DFT results

According to r²SCAN, NiCo2Hf in P4/mmm has a principal component of the electric field gradient at the hafnium site of -1.18 ×10²¹ V/m², a Hf quadrupolar asymmetry parameter ηQ of 0.00, a Hf quadrupolar coupling constant CQ (absolute value) of 96.1 MHz, a highest zero-field quadrupole resonance frequency of the Hf nuclei of 20.6 MHz, a principal component of the electric field gradient at the cobalt site of 3.21 ×10²¹ V/m² and a Co quadrupolar asymmetry parameter ηQ of 0.17. According to r²SCAN+rVV10, AuRbTe2 in P4/mbm has a Pugh ratio (K/G) of 1.93, a vl of 2.41 km/s, a sound velocity vT (shear mode) of 1.33 km/s, an average acoustic velocity of 1.48 km/s, a θ_Debye of 135 K and a κph,min of 0.26 W m⁻¹ K⁻¹. According to r²SCAN, Rh4BaS8 in C2/m has a principal component of the electric field gradient at the barium site of -19.5 ×10²¹ V/m², a Ba quadrupolar asymmetry parameter ηQ of 0.91, a Ba quadrupolar coupling constant CQ (absolute value) of 111 MHz and a highest zero-field quadrupole resonance frequency of the Ba nuclei of 62.8 MHz. At the r²SCAN+rVV10 shifted to the HSE06 gap level, Sr2TlNaCl6 in R3 shows an optical absorption edge at 1 μm⁻¹ (direct transitions only) of 5.33 eV, a calculated energy difference ΔE (absorption onset minus band gap) of 0.02 eV, an optical absorption edge at 10 μm⁻¹ (direct transitions only) of 5.76 eV, an optical absorption coefficient for vertical transitions at a wavelength of 589 nm of 0.00 per μm and a η_max of an ideal 0.5 μm thick solar cell (direct transitions only) of 0.0 %. At the r²SCAN level, SrMg2ZnF8 in Cmmm shows a mean atoms-in-molecules (AIM) basin volume for Sr of 16.1 Å^3, a mean atoms-in-molecules (AIM) basin volume for Mg of 4.8 Å^3, a mean atoms-in-molecules (AIM) basin volume for Zn of 8.7 Å^3 and a mean atoms-in-molecules (AIM) basin volume for F of 15.1 Å^3. According to r²SCAN+rVV10, DyTbS2Cl2 in Pmm2 has a heat of formation of -2.55 eV atom⁻¹. At the HSE06 level, C8H8N2Na2O14U in P-1 shows a calculated minimum direct band gap of 3.65 eV and a calculated Eg^SOC of 3.55 eV. At the r²SCAN level, TaY3N4 in Cmmm shows an unscreened plasma frequency of 5.03 eV, an rms electron group velocity at EF of 7.67 ×10⁵ m/s, a product of resistivity and mean free path of 15.6 ×10⁻¹⁶ Ω m², a plasma frequency along the direction where it is lowest of 4.74 eV, a Drude plasma energy (maximum over directions) of 5.39 eV and a ρλ product along the best axis of 14.2 ×10⁻¹⁶ Ω m².